As8 Ba7 Ge4 Sr1 (P1) / HSE06 (remark: doubtful: it includes the strain energy of another functional's geometry) / mixing enthalpy with respect to P21/c Ba₂GeAs₂ and P21/c Sr₂GeAs₂: 2.094 meV per atom